Computed values

At the harmonic transition-state theory on optB88-vdW//rev-vdW-DF2 level, the reaction Rh(cyclo[CCHCHCHCH])(CO)2* → Rh(CO)2* + cyclo[CCHCHCHCH]* on Rh(111) (remark: the same calculation in rev-vdW-DF2 missed its lab check on barriers; the saddle has no imaginary mode on a rigid slab) shows a log10 of the reverse rate coefficient in s⁻¹ per surface site at 300 °C, for unit coverages of the reacting species of 12.3. According to HSE06 on r2SCAN+rVV10 geometries, zinc blende AlN with Zn on 25% of the cation sites and V on 12.5% of the cation sites (stress-free, one quasi-random Al30Zn12V6N48 cell) (remark: this method missed its lab check) has a computed energy band gap (counting any defect levels) of 1.27 eV. According to r2SCAN, hydrogen interstitial (H_i) in amorphous InGaZnO$_{4}$ (-1 charge state, H–Ga bond length 1.60 Å, shortest H···O distance 2.39 Å) (remark: a learned potential made the glass; this method's wavenumbers just missed their lab check) has an ω$_{max}$ of H (harmonic) of 1683 cm⁻¹ and a QTAIM charge of H of -0.44 e. According to ωB97M-V without VV10//ωB97X-D3(BJ), gaseous CoOI (name: iodooxocobalt) has a molecular dipole moment of 0.26 D. According to RPBE//rev-vdW-DF2, WO(CH$_{3}$)F$_{3}$ adsorbed on the W(110) surface (remark: the same calculation in rev-vdW-DF2 missed its lab check; some starts fell apart, so it may be short-lived) has a formation energy referenced to solid W and gas-phase CH$_{4}$, HF, H$_{2}$O and H$_{2}$ of -1.93 eV. According to harmonic transition-state theory on optB88-vdW//rev-vdW-DF2, CNH$_{2}$(ads) → NH$_{2}$(ads) + C(ads) on mixed-terminated (Al/Sc) Al$_{3}$Sc(111) (remark: the same calculation in rev-vdW-DF2 missed its lab check on barriers; an adsorbed atom has sunk below the surface) has a log10 of the reverse rate coefficient in s⁻¹ per surface site at 300 °C, for unit coverages of the reacting species of -8.2. According to rev-vdW-DF2, AlHCl$_{2}$(ads) → AlHCl(ads) + Cl(ads) on Al-terminated Al$_{3}$Ti(110) (remark: this method puts whole depositions too far uphill) has a ΔE of reaction with adsorbates at infinite separation of 0.32 eV. At the HSE06 on r2SCAN geometries level, an In atom (neighbours O at 2.09, 2.12, 2.12, 2.15 and 2.24 Å; nearest metal Zn at 2.95 Å; 2.34 Å from the defect) at an O vacancy (charge +2; the missing O was bonded to 2 In and 2 Zn; nearest metals Zn at 1.9 Å, In at 2.2 Å, In at 2.3 Å, Zn at 2.6 Å and Ga at 3.2 Å) in amorphous In-Ga-Zn-O (In:Ga:Zn = 5:1:6) (remark: such values missed their lab check, which had only other elements; a learned potential made the glass; the sign means little, as η is near 1) shows a ¹¹⁵In NQCC (C_Q) of -184 MHz and a η$_{Q}$ of 0.94. At the r2SCAN on r2SCAN+rVV10 geometries level, one Ar atom in AlN in the amorphous state (one cell's bottleneck, 5 Al/5 N ring, center 1.44 Å from nearest undisplaced glass atom, min. contact Ar–Al 2.21 Å) (remark: not checked against measurements; a learned potential made the glass; bonds of the glass change; a lower path may be missing) shows a gas permeation barrier, taken as the maximum insertion energy along the easiest path through the glass with respect to the free gas of 8.37 eV and a migration energy E$_{m}$ (deepest site to the peak of the lowest-barrier path across the glass) of 5.18 eV. At the a collision-limit estimate on PBE0-D3(BJ) level, the gas-phase reaction Se(OtBu)2 → Se(OtBu) + OtBu (remark: not checked against measurements) shows a log10 k$_{∞}$ (s⁻¹), upper bound, 200 °C of -5.4, a log10 k$_{∞}$ (s⁻¹), upper bound, 300 °C of -0.8 and a log10 k$_{∞}$ (s⁻¹), upper bound, 400 °C of 2.3. According to r2SCAN, an In atom (bonded to 6 O; 2.66 Å from the defect) (the lower in shift of 2 such) at an O vacancy holding two H (charge +2; as one H on metal and a hydroxyl; the missing O was bonded to 4 In; nearest metals In at 2.0 Å, In at 2.3 Å, In at 2.4 Å, In at 3.0 Å and In at 3.7 Å) in In$_{2}$O$_{3}$ in the amorphous state (remark: not checked against measurements; a learned potential made the glass; without the cell's charged background, about 0.2 eV higher per unit of positive charge; with the core hole its sign may differ) has an initial-state In 1s core-level binding energy shift relative to the In average in the defect-free film of -0.04 eV and an In 1s binding energy shift in the initial-state approximation, relative to the same atom without the defect of 0.33 eV. At the r2SCAN+rVV10 level, a bilayer of H-WSTe (Te-W-S from the bottom) on MoSe2 sliding from AbA BcB to AbA CaC stacking (stacking listed bottom to top, anions in uppercase, layers strained to a common in-plane lattice constant) (remark: not checked against measurements) shows a lattice parameter a of 3.326 Å, an ε$_{biax}$(MoSe$_{2}$ layer) of 0.72 %, a biaxial strain of the H-WSTe (Te-W-S from the bottom) layer of -0.72 %, a magnitude of the electrostatic potential step across a lone H-WSTe layer on this lattice of 1.475 V, a change in electrostatic potential difference across the slab (vacuum above minus vacuum below) of 70.4 mV and a 2D ferroelectric polarization (half the magnitude of the out-of-plane dipole change per area on switching) of 0.312 pC/m. According to rev-vdW-DF2, CN adsorbed at the (011) face of PtSi with Si termination (axis convention b < a < c) (remark: this method missed its lab check) has a formation energy referenced to gas-phase CH$_{4}$, NH$_{3}$ and H$_{2}$ of 2.29 eV. At the r2SCAN+rVV10 level, the reaction Si-H + H2O → Si-OH + H2 of one molecule with one Si-H bond in hydrogenated amorphous silicon nitride (SiN:H) with 20% H (modelled as Si44N62H26) (at one 1.48 Å bond picked as typical, with the attacked Si bonded to H at 1.48, N at 1.73, N at 1.74 and N at 1.81 Å, and the leaving H to 1 Si) (remark: the glass is a bond-switching model) shows a ΔZPE of the pre-reaction complex (vs. free molecule + bare glass) of 0.10 eV, a ZPE correction to the TS energy (relative to the gas-phase molecule and the empty glass) of 0.03 eV and a vibrational zero-point term in the reaction energy (starting from the free molecule and the gas-free glass, ending with the by-product as free gas) of -0.16 eV. At the r2SCAN ΔSCF level, a fluorine substitutional on oxygen paired with a nitrogen substitutional on oxygen in ZnO (charge 0, atom: F with 4 Zn at 2.11 to 2.32 Å, part of the defect) (remark: such values missed their lab check, which had only other elements) shows a F 1s core-level shift with respect to F_O in the +1 charge state of -0.51 eV, an initial-state contribution to the F 1s core-level shift relative to substitutional F on the O site in charge state +1 of -0.50 eV and a core-hole screening contribution to the F 1s binding-energy shift with respect to substitutional F_O with charge +1 of -0.01 eV. According to r2SCAN+rVV10, the reaction Si-H* + SiHCl3 → Si-Cl* + SiH2Cl2 on Si(110), with one H on each top Si atom (1.25 nm² cell) (remark: this method missed its lab check on barriers) has a transition-state energy relative to the adsorbed state of 1.91 eV and an E$_{TS}$ relative to the separated reactants of 1.62 eV.